Calculated properties

LDA predicts that NdLaH6 (R-3m) (biaxially strained by +0.75% in the (0001) plane) has a unit-cell parameter a of 3.818 Å, a lattice parameter c of 18.53 Å, a crystal density of 6.159 g/cm3, an average nearest-neighbor distance ⟨d_NN⟩ of 2.273 Å, a smallest first-neighbour distance of lanthanum of 2.349 Å and a longest La bond length in the first coordination shell of 2.366 Å.